triclinic Rb2 S7 Sb4 in P-1 by r2SCAN+rVV10 => formation energy relative to the convex hull 14 meV/atom, cohesive energy per atom 3.30 eV per atom, density 3.72 g/cm3, formation energy E_f calculated with spin–orbit coupling (SOC) -0.650 eV per atom
rhombohedral Ba1 Li2 Mg2 Si2 in R-3m by DFT-r2SCAN => intensity reflection coefficient at 450 nm 40 %, intensity reflection coefficient at 550 nm 42 %, intensity reflection coefficient at 633 nm 44 %, intensity reflection coefficient at 650 nm 43 %
tetragonal Fe1 Zn1 Zr4 in P4/mcc by DFT-r2SCAN => maximum ρλ over the transport axes 28.4 ×10⁻¹⁶ Ω m²
La2Au6In in P-3m1 by DFT-r2SCAN => lanthanum electric field gradient (Vzz) -5.13 ×10²¹ V/m², EFG asymmetry (La) 0.00, magnitude of the La quadrupole coupling constant 25.6 MHz, highest ν_NQR(La) 5.48 MHz, indium electric field gradient (Vzz) 4.15 ×10²¹ V/m², EFG asymmetry (In) 0.00